Rb2CaSnO4 (Pbcn) / G0W0@r2SCAN / bandgap calculated with G0W0: 4.93 eV